compound & symmetry & system & theory & valence band maximum below the vacuum level [eV] \\
\hline
orthorhombic GaLiK2As2 & Cmce, No. 64 & (110)-oriented surface, film thickness 14.4 Å & GAM & 3.28 \\
tetragonal Hg2Cd3S4Se & I-4m2, No. 119 & (100)-oriented surface, film thickness 6.3 Å & HSE06 hybrid DFT & 5.92 \\